ZnCdS₂ (space group P3m1, trigonal) was studied in Stillinger-Weber (force field), where its lowest optical phonon at the zone centre (negative if imaginary) equals 98.34 cm⁻¹.

Within WC, AlGaCr₄C₂ (space group P6̄m2, hexagonal) ((0001) plane strained biaxially by -1%) is found to have a calculated band gap of 0.0 eV.

Within DFT (PBEsol), HoPtSb (space group F-43m) is found to have a lattice constant a of 6.535 Å, a density of 11.47 g/cm³ and a mean distance to the nearest neighbour of 2.830 Å.

PtSrAs (space group P6₃/mmc, hexagonal) was studied in r2SCAN meta-GGA, where its density of states within about 0.2 eV of the Fermi level equals 0.578 states/eV per atom.

Within DFT (PBEsol), KAlZr2O6 (space group Amm2) is found to have a mean electron mass of 0.63 electron masses.

TiN (P = 12 GPa) was studied in r2SCAN+rVV10 (remark: without LO-TO splitting), where its top optical phonon equals 572 cm⁻¹.

Within Stillinger-Weber (force field), ZnHgSe₂ (space group R3m, rhombohedral) is found to have a volume of 25 Å³ per atom.

Within DFT (PBEsol), Ti₂SiGe (space group Pmma, orthorhombic) ((100) in-plane biaxial strain of +4.5%, no out-of-plane cell relaxation) is found to have a mean distance to the nearest neighbour of 2.647 Å, a shortest distance from Ge to its first shell of neighbours of 2.648 Å and a longest distance from Ge to its first shell of neighbours of 2.650 Å.

ZrHf₅N₆ (space group P6̄m2, hexagonal) (P = 4 GPa) was studied in SevenNet-0 (machine-learned potential), where its volume equals 12 Å³ per atom.

Hf₂InLiO₆ (space group Pmm2, orthorhombic) was studied in MACE-MPA-0 (machine-learned potential) (remark: without LO-TO splitting), where its top optical phonon equals 740 cm⁻¹.

A 2D sheet of MoW₂S₄Se₂ was studied in r2SCAN meta-GGA (remark: doubtful), where its ionization potential equals 6.0 eV.

MoFePb₂O₆ (space group C2/m, monoclinic) was studied in PBE+U, where its net moment equals 0.4 μB per atom.